DFT results

Formula, Space group, Functional, Elastic constant (C24) [GPa], Elastic constant (C25) [GPa], Elastic constant (C26) [GPa], Elastic constant (C34) [GPa], Elastic constant (C35) [GPa], Elastic constant (C36) [GPa]
Rb₄Fe₂S₅, P1̄, r²SCAN+rVV10, -1.0, -7.0, 4.0, 5.5, -2.3, 4.0